First-principles data

Experiment gives GeS2 (amorphous) a bulk modulus of 13.5 GPa.
Q: What does MACE-MPA-0 (machine-learned potential) give for GeS2 (space group No. 122)?
A: The bulk elastic modulus is 22 GPa.

Q: What does PET-MAD-S 1.6 (machine-learned potential) give for BeCu2S4Si (space group No. 38)?
A: The bulk elastic modulus is 85 GPa.

Task: estimate the EAM (force field) result for Co4NiPdZr4 (space group No. 59) (2 + 2 superlattice).
Answer: bulk elastic modulus 153 GPa

Q: What does PET-OMAD-S (machine-learned potential) give for Cu4Ge2Se3S3 (space group Pmm2) (1 + 1 superlattice)?
A: The bulk elastic modulus is 74 GPa.

Q: What does SevenNet-l3i5 (machine-learned potential) give for Hf2Ti2Te3Se3 (space group Pm) (1 + 1 superlattice)?
A: The bulk elastic modulus is 40 GPa.

Q: What does PET-OMat-S (machine-learned potential) give for Ga3IrRh2 (space group No. 123)?
A: The bulk elastic modulus is 187 GPa.

Q: What does SevenNet-0 (machine-learned potential) give for BaLaLuO2 (space group No. 123) (1 + 1 superlattice)?
A: The bulk elastic modulus is 39 GPa.

Task: estimate the MACE-MPA-0 (machine-learned potential) result for AlGaNp (space group No. 191) (1 + 1 superlattice).
Answer: bulk elastic modulus 70 GPa

Task: estimate the PET-OMAD-S (machine-learned potential) result for AuGa2PdZr2 (space group No. 164) (2 + 2 superlattice).
Answer: bulk elastic modulus 124 GPa

Task: estimate the PET-OMat-S (machine-learned potential) result for CoCr4Rh (space group No. 51) (2 + 2 superlattice).
Answer: bulk elastic modulus 228 GPa

Q: What does MACE-MPA-0 (machine-learned potential) give for AlAu2Sc4Zn (space group No. 166)?
A: The bulk elastic modulus is 79 GPa.

Q: What does Stillinger-Weber (force field) give for Hg5SSeTe4Zn (space group No. 156) (1 + 1 superlattice)?
A: The bulk elastic modulus is 49 GPa.

Q: What does SevenNet-0 (machine-learned potential) give for ordered Ta1.5Nb1.5Zn (space group No. 148) (2 + 2 superlattice)?
A: The bulk elastic modulus is 169 GPa.

Task: estimate the MACE-MPA-0 (machine-learned potential) result for MoMnCoGa (space group F-43m).
Answer: bulk elastic modulus 185 GPa

Task: estimate the DFT (PBEsol) result for AlPt2 (space group No. 139).
Answer: bulk elastic modulus 228 GPa

Q: What does HSE06 hybrid DFT give for AsFrZn (space group No. 187)?
A: The bulk elastic modulus is 31 GPa.

Q: What does HSE06 hybrid DFT give for MoPd2 (space group No. 139)?
A: The bulk elastic modulus is 218 GPa.

Q: What does PET-OMat-S (machine-learned potential) give for ZrSnSe2S2 (space group C2) (1 + 1 superlattice)?
A: The bulk elastic modulus is 9 GPa.

Q: What does SevenNet-0 (machine-learned potential) give for Ca2CuGeNi3Si (space group No. 156) (1 + 1 superlattice)?
A: The bulk elastic modulus is 65 GPa.

Task: estimate the SevenNet-l3i5 (machine-learned potential) result for AlMg4Y6Zn (space group No. 10) (1 + 1 superlattice).
Answer: bulk elastic modulus 47 GPa

Task: estimate the SevenNet-0 (machine-learned potential) result for YGaSi2 (space group P4/mmm) (remark: doubtful: it relaxed to a cell whose proportions differ from the given one's by over 8%).
Answer: bulk elastic modulus 91 GPa

Task: estimate the PET-MAD-S 1.6 (machine-learned potential) result for AsBiGaIn (space group No. 25) (1 + 1 superlattice).
Answer: bulk elastic modulus 47 GPa

Task: estimate the DFT (PBEsol) result for ordered Zn0.5Cd0.5As2 (space group No. 22) (1 + 1 superlattice).
Answer: bulk elastic modulus 50 GPa

Task: estimate the DFT (PBEsol) result for Ti3MoCu2 (space group P4/mmm).
Answer: bulk elastic modulus 152 GPa